Calculated properties

Cu2HgSnS4 (space group I-42m); GGA-PBEsol; formation energy: -0.35 eV/atom
FeHfF$_{6}$ (space group R-3); vdW-DF-cx (remark: doubtful: it includes the strain energy of another functional's geometry); formation energy: -3.14 eV/atom
Mg2AgCl5 (space group Cmcm); r2SCAN+D3(BJ); formation energy: -1.75 eV/atom
ScZn$_{5}$ (space group P6/mmm); AM05 (remark: doubtful: it includes the strain energy of another functional's geometry); formation energy: -0.23 eV/atom
FeCo$_{2}$Al$_{3}$ (space group I4/mmm); DFT-LDA; formation energy: -0.63 eV/atom
SbGaF$_{6}$ (space group R-3); MS2 (remark: doubtful: it includes the strain energy of another functional's geometry); formation energy: -2.40 eV/atom
TiMnCo$_{4}$Si$_{2}$ (space group P4/nmm); AM05 (remark: doubtful: it includes the strain energy of another functional's geometry); formation energy: -0.62 eV/atom
PdNiIn4 (space group P4/mmm); DFT-LDA (remark: doubtful: it includes the strain energy of another functional's geometry); formation energy: -0.30 eV/atom
Ga2Al2BAs5 (space group R3m); SevenNet-0 (machine-learned potential); formation energy: -0.23 eV/atom
VAu (space group P4/mmm); GGA-PBEsol (remark: not the ground state; doubtful); formation energy: 0.04 eV/atom
NiSn$_{2}$ (space group Fmmm); SevenNet-0 (machine-learned potential); formation energy: -0.17 eV/atom
V$_{2}$InN (space group P6$_{3}$/mmc); SevenNet-0 (machine-learned potential); formation energy: -0.62 eV/atom
RuRhNi$_{3}$Al$_{5}$ (space group P4mm); MS1; formation energy: -0.82 eV/atom
Cr$_{2}$AuSe$_{4}$ (space group Fd-3m); GGA-PBEsol; formation energy: -0.36 eV/atom
Ba$_{2}$TiSnS$_{6}$ (space group P4mm); GGA-PBEsol; formation energy: -1.33 eV/atom
Ba$_{2}$CoNaN (space group P4/mmm); r²SCAN; formation energy: -0.12 eV/atom
TaAu (space group P4/mmm); HSE; formation energy: -0.02 eV/atom
NpRh$_{2}$Ge$_{2}$ (space group I4/mmm); SevenNet-l3i5 (machine-learned potential); formation energy: -0.55 eV/atom
FeSn4 (space group P4/mcc); HSE (remark: doubtful: it includes the strain energy of another functional's geometry); formation energy: 0.35 eV/atom
Cs$_{2}$LiAlH$_{6}$ (space group Fm-3m); SevenNet-l3i5 (machine-learned potential); formation energy: -0.18 eV/atom
Sc$_{2}$CuInO$_{5}$ (space group P3m1); rev-vdW-DF2; formation energy: -2.40 eV/atom
Pb$_{2}$CuInO$_{3}$S (space group P4/nmm); HSE; formation energy: -0.93 eV/atom
VAg$_{3}$ (space group P6$_{3}$/mmc); GGA-PBEsol; formation energy: 0.32 eV/atom
Hf4TiS5Se5 (space group P3m1); rVV10; formation energy: -1.43 eV/atom